## orthorhombic NiAg (Cmmm, No. 65)
LDA results
remark: doubtful
density of states within about 0.2 eV of the Fermi level: 1.005 states/eV per atom
spin polarisation near the Fermi level: -20.90 %

## cubic Pd2AgAu (Fm-3m, No. 225)
PBEsol results
remark: doubtful
density of states within about 0.2 eV of the Fermi level: 0.555 states/eV per atom
mean Fermi velocity: 3.524 10⁵ m/s

## hexagonal ScCd2 (P6/mmm, No. 191), at 3 gigapascals
revTPSS results
density of states within about 0.2 eV of the Fermi level: 0.732 states/eV per atom
mean Fermi velocity: 4.953 10⁵ m/s

## trigonal CoPtCu (P3m1, No. 156)
SCAN results
density of states within about 0.2 eV of the Fermi level: 0.767 states/eV per atom
spin polarisation near the Fermi level: -60.81 %
largest spin moment on one atom: 2.043 μB

## PbSrRu2O6 (Amm2), on the lattice of BaSrRu2O6
LDA results
density of states within about 0.2 eV of the Fermi level: 0.637 states/eV per atom

## Nb2Mo2S5Se3, sheet, +1% biaxial strain in its plane
LDA results
density of states within about 0.2 eV of the Fermi level: 0.550 states/eV per atom

## Ag3CuPd2Sn2 (Amm2)
PBE results
remark: doubtful
density of states within about 0.2 eV of the Fermi level: 0.343 states/eV per atom

## C54-TiSi2, (010) in-plane biaxial strain of +3%, no out-of-plane cell relaxation
PBE results
density of states within about 0.2 eV of the Fermi level: 0.399 states/eV per atom
energy relative to the unstrained cell: 31.89 meV/atom
mean in-plane stress, positive in tension: 11.07 GPa